| Compound | Symmetry | Case | Theory | Result |
|---|---|---|---|---|
| orthorhombic MgCdGa2Al2O8 | Imm2, #44 | - | DFT (r2SCAN) | mean electron effective mass 0.31 electron masses |
| trigonal Sn2GeSe3 | P-3m1, #164 | - | DFT-PBE | volume 26 Å³ per atom |
| rhombohedral MgHgS2 | R3m, #160 | - | GW (G0W0 from PBEsol) | theoretical smallest direct gap 1.559 eV |
| triclinic CuCo2As2O8 | P1, #1 | - | PBE+U | formation energy -1.5 eV per atom |
| orthorhombic InGa2N3 | Cmc21, #36 | - | HSE06@PBE | theoretical band gap 2.0 eV |
| rhombohedral AuAlN2 | R3m, #160 | - | DFT-PBEsol | volume 12 Å³ per atom |
| ZrMoN2 | P-3m1 | - | DFT-PBE | formation energy -0.8 eV per atom |
| cubic CdV2Se4 | Fd-3m, #227 | on the lattice of CdCr2Se4 | WC | density of states within about 0.4 eV of the Fermi level 0.822 states/eV per atom; spin polarisation near the Fermi level 98.82 %; largest spin moment on one atom 2.128 μB |